DFT results

B2GP-PLYP-D3(BJ)//ωB97X-D3(BJ) gives the gas-phase dissociation Zn(dmae) → Zn + dmae (dmae: 2-dimethylaminoethoxo) (remark: not checked against measurements) a bond dissociation energy at 0 K of 1.82 eV.
PBE0-D3(BJ)//ωB97X-D3(BJ) predicts that SnFI3 → SnFI2 + I (gas phase) (remark: not checked against measurements) has a bond dissociation energy at 0 K of 2.31 eV.